AM05 gives the hafnium zirconium zinc oxide HfZr<sub>2</sub>ZnO (Cmc2<sub>1</sub>, #36) (remark: doubtful: it includes the strain energy of another functional's geometry) an excess enthalpy over a mechanical mixture of Cmcm Zr<sub>3</sub>ZnO and Cmcm Hf<sub>3</sub>ZnO of -1.153 meV per atom.